DFT results

LuInS2 [R3m, no. 160]
functional: GGA-PBEsol
m_h* (harmonic average over directions): 0.278 m_e
Voigt–Reuss–Hill shear modulus: 25.96 GPa
E_Hill: 66.08 GPa
single-crystal elastic constant C11: 84.01 GPa
single-crystal elastic constant C12: 26.03 GPa

Mg2GaBiO6 [R3]
functional: r2SCAN meta-GGA
m_h* (harmonic average over directions): 1.948 m_e

K2Ag2ZrS4 [C222, no. 21]
functional: DFT-LDA
remark: doubtful
m_h* (harmonic average over directions): 0.817 m_e

Rb3Na2I5 [Immm]
functional: GGA-PBEsol
m_h* (harmonic average over directions): 1.041 m_e
Voigt–Reuss–Hill shear modulus: 6.34 GPa
E_Hill: 16.38 GPa
Voigt-Reuss-Hill Poisson ratio ν_VRH: 0.293
v_L (polycrystal): 2.361 km s⁻¹

BaAs2Bi [C2/m]
functional: HLE17
m_h* (harmonic average over directions): 0.940 m_e

YIn2Cu3O6 [C2/m, no. 12]
functional: r2SCAN meta-GGA
remark: doubtful
m_h* (harmonic average over directions): 3.376 m_e

Fr2NaInF6 [Fm-3m, no. 225]
functional: mTASK
remark: doubtful
m_h* (harmonic average over directions): 5.303 m_e

SrGeN2 [I-42d, no. 122]
functional: GLLB-SC
m_h* (harmonic average over directions): 1.542 m_e

La5LiS8 [I-4]
functional: SCAN
remark: doubtful
m_h* (harmonic average over directions): 1.013 m_e

ordered MoS1.75Se0.25 [Cm, no. 8]
functional: rev-vdW-DF2
m_h* (harmonic average over directions): 0.778 m_e

HfTiSi2S8 [I-4m2, no. 119]
functional: DFT-LDA
m_h* (harmonic average over directions): 0.973 m_e

CsYIn2Br6 [R3, no. 146]
functional: r2SCAN+SOC
m_h* (harmonic average over directions): 1.026 m_e

Zn2La2CuAgP4 [Cm, no. 8]
functional: r2SCAN+rVV10
m_h* (harmonic average over directions): 0.300 m_e

YAgSe2 [P2/m]
functional: rMS-RPBEl
m_h* (harmonic average over directions): 0.718 m_e

Cs4Br2IClF4 [Amm2, no. 38]
functional: GGA-PBEsol
remark: doubtful
m_h* (harmonic average over directions): 2.751 m_e

Mg2GeSiN4 [I-4, no. 82]
functional: optB88-vdW
remark: doubtful
m_h* (harmonic average over directions): 1.323 m_e

LuInV2O8 [I-4m2]
functional: HSE06 hybrid DFT
m_h* (harmonic average over directions): 4.213 m_e
highest phonon frequency at q = 0 for the cell used in the calculation: 959.4 1/cm

LiAuO2 [C2/m, no. 12]
functional: TASK
m_h* (harmonic average over directions): 1.744 m_e
median of the optical transition energies: 6.331 eV

ordered Ba0.8Ca0.2Te [I4/mmm, no. 139]
functional: r2SCAN+SOC
m_h* (harmonic average over directions): 0.390 m_e

Ba2ZrPbO6 [Fm-3m, no. 225]
functional: r2SCAN meta-GGA
remark: doubtful
m_h* (harmonic average over directions): 1.302 m_e

Mg2Sn2Se3Te [Cm, no. 8]
functional: GGA-PBEsol
remark: doubtful: the gap is so narrow that the bands may be inverted
m_h* (harmonic average over directions): 0.238 m_e

Mg3HfTi2Ir3Al3 [Imm2]
functional: GGA-PBEsol
remark: doubtful
m_h* (harmonic average over directions): 0.756 m_e

InAl4Sb3As2 [R3m]
functional: r2SCAN meta-GGA
m_h* (harmonic average over directions): 0.209 m_e

SnSi6C7 [I-4m2, no. 119]
functional: GGA-PBEsol
remark: doubtful
m_h* (harmonic average over directions): 0.622 m_e

SrSn2Br5Cl [Cm, no. 8]
functional: r2SCAN meta-GGA
remark: doubtful
m_h* (harmonic average over directions): 1.793 m_e

CsK4Cl5 [Immm]
functional: GGA-PBEsol
remark: doubtful
m_h* (harmonic average over directions): 1.224 m_e

ScAlBi2O6 [Cm, no. 8]
functional: rev-vdW-DF2
m_h* (harmonic average over directions): 3.316 m_e

Cs3SbS3 [R3m, no. 160]
functional: DFT-LDA
m_h* (harmonic average over directions): 2.360 m_e

Ba6SnS8 [Fm-3m]
functional: r2SCAN meta-GGA
m_h* (harmonic average over directions): 0.863 m_e

In3BP4 [Amm2, no. 38]
functional: r2SCAN meta-GGA
m_h* (harmonic average over directions): 0.135 m_e

Rb4CdP2 [R-3m, no. 166]
functional: PBEsol+D3(BJ)
m_h* (harmonic average over directions): 1.687 m_e

Mg3Zn2S4Te [P1, no. 1]
functional: AM05
m_h* (harmonic average over directions): 0.584 m_e
mixing energy relative to Zn5S4Te and Mg5S4Te in the I-4 structure: 18.61 meV atom⁻¹